Computed values

Ga1 P1 W1 (C2, no. 5), +4.5% equibiaxial strain in (001) / PBEsol (remark: doubtful: it relaxed to a cell whose proportions differ from the given one's by over 8%) / electronic DOS in a window of about ±0.2 eV centered on the Fermi energy 0.286 states/eV per atom / strain energy Es 42.19 meV atom⁻¹ / average in-plane stress (tensile positive) 10.26 GPa
Fe1 Mn1 Sn1 (Pnma, no. 62), biaxially strained by -3.6% in the (001) plane, cell otherwise fixed / PBEsol+DMFT / largest screened d-shell local moment in the paramagnetic phase 2.568 μB / max. d-shell μ_inst 2.981 μB
RhNiCu2Al4 (Imm2) / r2SCAN / electronic DOS in a window of about ±0.4 eV centered on the Fermi energy 0.303 states/eV per atom / energy relative to the Amm2 ordering 5.603 meV atom⁻¹
Cu1 Ir3 Pd2 (P-3m1, no. 164), at a pressure of 3 GPa / PBEsol / mean atomic volume 14 A^3/atom
Hf2 Nb1 S3 Te3 (P3m1, no. 156) / SOGGA / electronic DOS in a window of about ±0.2 eV centered on the Fermi energy 0.519 states/eV per atom
Cd2 Mg3 S6 Zn1 (P-4m2, no. 115) / HSEsol / calculated energy gap 3.2 eV
BaSrZr2O6 (R3m) / HISS / calculated minimum vertical band gap 5.698 eV / hole effective mass mh* harmonically averaged over directions 1.227 m0
Cd7STe6 (R3m), -0.5% biaxial strain in the (0001) plane / HSE06 / calculated minimum vertical band gap 1.201 eV / strain energy Es 0.539 meV atom⁻¹ / average in-plane stress (tensile positive) -0.382 GPa